DFT results

| Formula | Space group | Case | Method | Remark | Step dipole moment per period (positive if it lowers the work function) [D] |
|---|---|---|---|---|---|
| nickel monoaluminide | Pm3̄m, #221 | step along [1-10] on the (110) surface, unreconstructed single-layer step, vicinal (4 4 1̄) surface, terrace width 11.4 Å, second most stable edge termination in PBEsol at mid-range chemical potentials, lowest-coordinated atom Ni (CN 7), deficit of 0.5 Al atoms per period relative to bulk and terraces | LDA on rescaled PBEsol geometries | such dipoles came out smaller than the few measured ones | 0.088 |
| TiN | Fm-3m | step along [011] on the (100) surface, unreconstructed, one layer high, from the vicinal (9 -1 1) surface with terraces 13.4 Å wide, second lowest-energy edge termination in PBEsol at midway chemical potentials, whose least coordinated atom is Ti with 3 neighbours, with 0.5 fewer N atoms per period than the crystal and its terraces would have | RPBE on rescaled PBEsol geometries | such dipoles came out smaller than the few measured ones | -0.231 |
| Ru | P63/mmc | close-packed steps (A and B in turn) on the (0001) surface, unreconstructed, one layer high, from the vicinal (01-14) surface with terraces 4.7 Å wide, mean of two alternating steps | DFT-PBEsol | such dipoles came out smaller than the few measured ones | 0.187 |
| tungsten disilicide | - | step along [1-10] on the (110) surface, C11b structure, unreconstructed, one layer high, from the vicinal (3 3 -2) surface with terraces 11.7 Å wide, third lowest-energy edge termination in PBEsol at midway chemical potentials, whose least coordinated atom is W with 5 neighbours, with 1 fewer Si atom per period than the crystal and its terraces would have | DFT-PBEsol | such dipoles came out smaller than the few measured ones | 0.382 |
| cobalt disilicide | - | A step (close-packed, with a square microfacet) on the (111) surface, CaF2-type, no reconstruction, vicinal (223) with 15.2 Å wide terraces ending in a complete Si-Co-Si trilayer, step one trilayer high, 2nd-lowest-energy edge (PBEsol, mid-range μ), stoichiometric, minimum edge CN = 5 on Si | RPBE on rescaled PBEsol geometries | such dipoles came out smaller than the few measured ones | 0.306 |
| rhodium | Fm3̄m, #225 | A step (close-packed, with a square microfacet) on the (111) surface, no reconstruction, monolayer-high, from the (112) vicinal surface with 6.2 Å wide terraces | DFT-PBEsol | such dipoles came out smaller than the few measured ones | 0.142 |
| Ir | Fm-3m | step along [011] on the (100) surface, unreconstructed, one layer high, from the vicinal (7 -1 1) surface with terraces 9.5 Å wide | DFT-PBEsol | such dipoles came out smaller than the few measured ones | 0.122 |
| Mo | Im-3m | step along [010] on the (100) surface, unreconstructed, one layer high, from the vicinal (301) surface with terraces 4.7 Å wide | LDA on rescaled PBEsol geometries | such dipoles came out smaller than the few measured ones | 0.015 |
| molybdenum disilicide | - | step along [1-11] on the (110) surface, C11b structure, unreconstructed, one layer high, from the vicinal (4 3 -1) surface with terraces 13.7 Å wide, second lowest-energy edge termination in PBEsol at midway chemical potentials, whose least coordinated atom is Si with 5 neighbours, with 1 more Si atom per period than the crystal and its terraces would have | DFT-PBEsol | such dipoles came out smaller than the few measured ones | -0.548 |
| ruthenium aluminide | Pm3̄m, #221 | step along [010] on the Al-ended (100) surface, (501) vicinal model, 14.9 Å terrace width, non-reconstructed one-layer step, energetically preferred edge termination in PBEsol halfway between the chemical potential limits, 6-coordinate Al as its lowest-coordinated atom, aluminum surplus of 0.5 atoms per edge repeat referenced to crystal and terraces | DFT-PBEsol | such dipoles came out smaller than the few measured ones | -0.464 |
| Cu | Fm-3m | A step (close-packed, with a square microfacet) on the (111) surface, unreconstructed, one layer high, from the vicinal (112) surface with terraces 5.8 Å wide | LDA on rescaled PBEsol geometries | such dipoles came out smaller than the few measured ones | 0.114 |
| platinum | Fm3̄m, #225 | B step (close-packed, with a triangular microfacet) on the (111) surface, no reconstruction, monolayer-high, from the (775) vicinal surface with 15.2 Å wide terraces | LDA on rescaled PBEsol geometries | such dipoles came out smaller than the few measured ones | 0.171 |
| tantalum | Im3̄m, #229 | step along [001] on the (110) surface, no reconstruction, monolayer-high, from the (750) vicinal surface with 13.9 Å wide terraces | LDA on rescaled PBEsol geometries | such dipoles came out smaller than the few measured ones | 0.426 |
| aluminum | Fm3̄m, #225 | step along [011] on the (100) surface, no reconstruction, monolayer-high, from the (7 1̄ 1) vicinal surface with 9.9 Å wide terraces | DFT-PBEsol | such dipoles came out smaller than the few measured ones | 0.043 |
| scandium trialuminide | - | open step along [11-2] on the (111) surface, L12 structure, unreconstructed, one layer high, from the vicinal (132) surface with terraces 5.8 Å wide, second lowest-energy edge termination in PBEsol at midway chemical potentials, whose least coordinated atom is Al with 6 neighbours, with 0.33 fewer Sc atoms per period than the crystal and its terraces would have | DFT-PBEsol | rough, as it depends on the slab's thickness; such dipoles came out smaller than the few measured ones | -0.033 |
| nickel disilicide | - | B step (close-packed, with a triangular microfacet) on the (111) surface, fluorite structure, unreconstructed, terrace ending in a whole Si-Ni-Si layer, one layer high, from the vicinal (553) surface with terraces 14.3 Å wide, second lowest-energy edge termination in PBEsol at midway chemical potentials, whose least coordinated atom is Ni with 4 neighbours, with 1 fewer Si atom per period than the crystal and its terraces would have | RPBE on rescaled PBEsol geometries | rough, as it depends on the slab's thickness; such dipoles came out smaller than the few measured ones | -0.067 |